[PET-OMAD-S (machine-learned potential)] orthorhombic Pd2CuPAs [Pmm2]: energy of mixing from Cu3PAs and Pd3PAs in the Pmm2 structure = -0.268 meV/atom